First-principles data

We ran HSE on tetragonal AlCu₂Pt (I-4m2) (at the lattice parameters of PtNi₂Al) and found that its density of states within about 0.2 eV of the Fermi level is 0.280 states/eV per atom and its mean Fermi velocity is 10.41 10⁵ m/s.

We ran GGA-PBEsol on tetragonal InK₃Br₄ (I4/mmm) (+1.2% (001) biaxial strain) and found that its mean electronic relative permittivity is 3.471 and its long-wavelength refractive index (mean over directions) is 1.863.